compound  space group  system  functional  remark  result
Ga₂Sr₃P₄  C2/c  Ga vacancy  HSE06  -  transition level above valence band (+3/+1) 0.25 eV; transition level below conduction band (+3/+1) 1.52 eV; transition level above valence band (+1/-3) 0.83 eV; transition level below conduction band (+1/-3) 0.95 eV
V₂O₉Se₂  P2₁/c  substitutional N impurity at the O site, site 4e at 0.06 0.54 0.84  r²SCAN+rVV10 with HSE06 band edges  further charges may be stable  transition level above valence band (+3/+2) 0.27 eV; transition level below conduction band (+3/+2) 3.03 eV; transition level above valence band (+2/+1) 1.56 eV; transition level below conduction band (+2/+1) 1.74 eV; transition level above valence band (+1/-1) 1.91 eV; transition level below conduction band (+1/-1) 1.39 eV
double perovskite MoZnBa₂O₆  -  substitutional K impurity at the Ba site  HSE06  -  transition level above valence band (+1/-1) 0.80 eV; transition level below conduction band (+1/-1) 2.82 eV
wadsleyite (Mg2SiO4)  Imma  O vacancy, site 4e at 0 0.25 0.78  HSE06  further charges may be stable  transition level above valence band (+2/+1) 2.74 eV; transition level below conduction band (+2/+1) 3.89 eV; transition level above valence band (+1/0) 4.13 eV; transition level below conduction band (+1/0) 2.50 eV
alpha-germanium monotelluride  R3m  substitutional Hf impurity at the Ge site  r²SCAN+rVV10 with HSE06 band edges  further charges may be stable  transition level above valence band (+2/+1) 0.72 eV; transition level below conduction band (+2/+1) 0.00 eV
ZnGa2GeN4  I-42m  Ga vacancy  HSE06  -  transition level above valence band (-2/-3) 2.34 eV; transition level below conduction band (-2/-3) 0.65 eV
α-quartz SiO2  P3221  Mg on Si's site next to N on O's site  HSE06  Mg_Si–N_O can rearrange into a lower defect  transition level above valence band (-1/-2) 4.72 eV; transition level below conduction band (-1/-2) 3.06 eV
alpha-trisilicon tetranitride  P31c  Ta at an interstitial site  HSE06  -  transition level above valence band (+3/+2) 1.99 eV; transition level below conduction band (+3/+2) 4.14 eV; transition level above valence band (+2/+1) 2.71 eV; transition level below conduction band (+2/+1) 3.43 eV; transition level above valence band (+1/-1) 4.67 eV; transition level below conduction band (+1/-1) 1.46 eV
chalcopyrite copper indium selenide  -  H at an interstitial site  HSE06  -  transition level above valence band (+1/0) 0.86 eV; transition level below conduction band (+1/0) 0.00 eV
m-zirconium oxide  -  substitutional C impurity at the O site, site 4e at 0.43 0.17 0.66  r²SCAN with HSE06 band edges  further charges may be stable  transition level above valence band (+4/+3) 2.39 eV; transition level below conduction band (+4/+3) 2.82 eV; transition level above valence band (+3/+1) 2.96 eV; transition level below conduction band (+3/+1) 2.25 eV; transition level above valence band (+1/-1) 3.06 eV; transition level below conduction band (+1/-1) 2.15 eV
ZnInGaO₄ (IGZO)  R3m  substitutional Ta impurity at the Ga site  r²SCAN with HSE06 band edges  further charges may be stable  transition level above valence band (+2/+1) 2.90 eV; transition level below conduction band (+2/+1) 0.11 eV; transition level below conduction band (+1/0) 0.03 eV
BeZn₃S₄  I-42m  S antisite on the Zn site, site 4d at 0 0.5 0.25  r²SCAN with HSE06 band edges  -  transition level above valence band (-1/-2) 2.30 eV; transition level below conduction band (-1/-2) 1.70 eV
Sr2CuGaO3S  P4/nmm  O on S's site  r²SCAN with HSE06 band edges  -  transition level above valence band (0/-2) 1.48 eV; transition level below conduction band (0/-2) 0.58 eV
wurtz-stannite CdLi₂SiS₄  -  substitutional Ag impurity at the Cd site  HSE06  further charges may be stable  transition level above valence band (+1/0) 0.40 eV; transition level below conduction band (+1/0) 3.47 eV; transition level above valence band (0/-1) 0.87 eV; transition level below conduction band (0/-1) 3.00 eV
GaZnAgTe₃  Cm  Ag vacancy  HSE06  -  transition level above valence band (0/-1) 0.03 eV; transition level below conduction band (0/-1) 0.94 eV
GaInCu₂S₄  I-4  substitutional N impurity at the S site  DD-RSH-CAM  -  transition level above valence band (0/-1) 1.42 eV; transition level below conduction band (0/-1) 0.82 eV